GaAlSe3 in R3m by r2SCAN+rVV10 -> volume 22.9 A^3/atom
Zn2SiO4 in Pnma by r²SCAN -> static εr 10.8 [experimental value: Zn2SiO4 (willemite, R-3): static permittivity 6.6 (ceramic, millimetre-wave frequency)]
Rb6MgTl6Sn6 in R-3 by HSE -> theoretical band gap Eg 0.67 eV
Ca3Mg6Sn2Si3 in P6_3/m, (11-20) surface by r²SCAN -> ionization potential 2.53 eV
α-ThSi2-type LaSi2, (103) surface by r²SCAN -> work function Φ 4.03 eV
Re2OsAl2 in I4/mmm, (110) surface by r²SCAN -> work function Φ 4.97 eV
OsIr2Al2Ge5 in I4/mmm by r²SCAN -> volume 16.6 A^3/atom
Pt2Al3Ge in Pnma by r²SCAN -> intermediate-to-maximum principal plasma frequency ratio 0.87, solar absorptivity of a planar surface 26 %, visible light transmittance of a film 10 nm thick 55 %, −Re(ε)/Im(ε) at a wavelength of 800 nm 2.82, optical reflectivity at a wavelength of 800 nm 88 %, variation of reflectance R with polarisation at 800 nm 2 points
CaDy3CrMn3B16 in Pm by r²SCAN -> elastic shear modulus 193 GPa, modulus of elasticity in tension 429 GPa
Bi2OSe2 in P4/nmm by optB86b-vdW -> volume 24.2 A^3/atom
AsP in P3m1 by r²SCAN -> elastic shear modulus 20 GPa, modulus of elasticity in tension 46 GPa
B22P3S4 in P-3m1 by r²SCAN -> formation energy per atom -0.36 eV/atom